Simulation summary

InGaAlAs3(0 1 0) surface (space group Imm2), 4.2 Å thick film
functional: PBE
valence band maximum below the vacuum level: 5.21 eV